Compound, System, Theory, Remark, Dissociation energy D_0 [eV]
gas-phase dissociation HfCl3(OCH2CF3)⁺ (rearranged) → HfCl3 + OCH2CF3⁺ (rearranged), -, ωB97M-V//ωB97X-D3(BJ), not checked against measurements, 2.49
IrHCl3⁺ → IrHCl2⁺ + Cl (gas phase), -, ωB97M-V//ωB97X-D3(BJ), not checked against measurements, 2.82
the gas-phase dissociation SeBr4⁻ → SeBr3 + Br⁻, -, ωB97M-V//ωB97X-D3(BJ), not checked against measurements, 1.60
gas-phase dissociation GeF4(SMe2)⁺ (in loosely held pieces) → GeF3(SMe2)⁺ + F, -, ωB97M-V//ωB97X-D3(BJ), not checked against measurements, 2.96
gas-phase dissociation PO(OH)2⁻ → P(OH)2⁻ (as loosely held pieces) + O, -, ωB97M-V//ωB97X-D3(BJ), not checked against measurements; a ground state's spin is unsure, 7.28
H⁻ formation from gas-phase GeH2⁻ by neutral loss of GeH, -, ωB97M-V//ωB97X-D3(BJ), not checked against measurements, 3.15
gas-phase dissociation ZrCl2(OMe)⁺ → ZrCl(OMe) + Cl⁺, -, ωB97M-V//ωB97X-D3(BJ), not checked against measurements; a ground state's spin is unsure, 11.24
gas-phase dissociation RuI2(CO)4⁺ (rearranged) → RuI2(CO)3⁺ (rearranged) + CO, -, ωB97M-V//ωB97X-D3(BJ), not checked against measurements, 1.51
gas-phase dissociation GeHMeCl2⁻ → GeHCl2⁻ + CH3, -, ωB97M-V//ωB97X-D3(BJ), not checked against measurements, 1.12
gas-phase dissociation Se(iPr)⁺ → Se⁺ + iPr, -, ωB97M-V//ωB97X-D3(BJ), not checked against measurements, 3.71
gas-phase dissociation InMe(dmp)⁺ → InMe + dmp⁺ (rearranged), dmp: 3-dimethylaminopropyl, ωB97M-V//ωB97X-D3(BJ), not checked against measurements, 1.58
gas-phase dissociation Ta(GeH3)Cl4⁺ (rearranged) → TaCl4⁺ + GeH3, -, ωB97M-V//ωB97X-D3(BJ), not checked against measurements, 0.97
unimolecular decomposition of the isolated Mo(OH)2 cation to Mo(OH) + OH⁺, -, ωB97M-V//ωB97X-D3(BJ), not checked against measurements, 10.18
Cl⁻ formation from gas-phase ZrCl(NH2)⁻ by neutral loss of Zr(NH2), -, ωB97M-V//ωB97X-D3(BJ), not checked against measurements; a ground state's spin is unsure, 2.58
gas-phase unimolecular decomposition of the ZrOCl cation to ZrCl + O⁺, -, ωB97M-V//ωB97X-D3(BJ), not checked against measurements; a ground state's spin is unsure, 14.43
ReS3⁺ → ReS2⁺ + S (gas phase), -, ωB97M-V//ωB97X-D3(BJ), not checked against measurements; a ground state's spin is unsure, 4.01
CHFI⁻ + I dissociation channel of isolated CHFI2⁻, -, ωB97M-V//ωB97X-D3(BJ), not checked against measurements, 1.66
gas-phase dissociation AsH2(OMe)⁺ → AsH2 + OCH3⁺ (rearranged), -, ωB97M-V//ωB97X-D3(BJ), not checked against measurements, 0.78
gas-phase dissociation PEt⁺ → P + C2H5⁺, -, ωB97M-V//ωB97X-D3(BJ), not checked against measurements, 2.67
the gas-phase dissociation In(NMe2)3⁺ → In(NMe2)2⁺ + NMe2, -, ωB97M-V//ωB97X-D3(BJ), not checked against measurements; a ground state's spin is unsure, 1.69
unimolecular decomposition of the isolated FeF(CO) cation to FeF + CO⁺, -, ωB97M-V//ωB97X-D3(BJ), not checked against measurements; a ground state's spin is unsure, 7.62
the gas-phase dissociation BF3(NH3)⁺ (in loosely held pieces) → BF2(NH3) + F⁺, -, ωB97M-V//ωB97X-D3(BJ), not checked against measurements, 14.22
gas-phase dissociation SiF3(OSiMe3)⁻ → SiF3⁻ + OSiMe3, -, ωB97M-V//ωB97X-D3(BJ), not checked against measurements; the ion is at best metastable; a dipole-bound anion wouldn't show in this basis, 3.07
the gas-phase dissociation Ni(dmamp)⁻ → Ni + dmamp⁻, dmamp: 1-dimethylamino-2-methyl-2-propoxo, ωB97M-V//ωB97X-D3(BJ), not checked against measurements; the double hybrid and the other functionals disagree; a ground state's spin is unsure, 2.06